1. Au-Pd compound Au3Pd [Pm-3m, No. 221], fixed Au3Cu cell: DFT-PBEsol (remark: doubtful) N(E) within ~0.2 eV of EF 0.317 states/eV per atom, mean magnitude of the group velocity on the Fermi surface 8.434 10⁵ m/s
2. CaIn2BiP (calcium indium bismuth phosphide) [P6_3mc, No. 186]: PW91 N(E) within ~0.2 eV of EF 0.107 states/eV per atom
3. Sr-Pt-Zn compound SrPtZn [Ima2, No. 46]: DFT (LDA) N(E) within ~0.2 eV of EF 0.424 states/eV per atom
4. L11 NiCu [R-3m]: DFT-r2SCAN N(E) within ~0.2 eV of EF 0.795 states/eV per atom, mean magnitude of the group velocity on the Fermi surface 3.748 10⁵ m/s
5. Ti3Ni3Ga2B (titanium nickel gallium boride) [Amm2, No. 38]: DFT-PBE N(E) within ~0.2 eV of EF 0.746 states/eV per atom
6. ErAuAl [F-43m]: DFT-PBE N(E) within ~0.2 eV of EF 2.365 states/eV per atom, mean magnitude of the group velocity on the Fermi surface 1.417 10⁵ m/s, spin polarization P close to the Fermi level -43.10 %, maximum spin magnetic moment on a single atom 2.552 μ_B
7. W-Pb compound WPb2 [P6_222, No. 180]: DFT-PBE N(E) within ~0.2 eV of EF 0.699 states/eV per atom
8. TiWN (titanium tungsten nitride) [P31m, No. 157], under biaxial strain of -1.2% in the (0001) plane: DFT-PBE N(E) within ~0.2 eV of EF 0.412 states/eV per atom, E_strain 5.549 meV/atom, mean in-plane stress σ∥ (positive = tensile) -5.809 GPa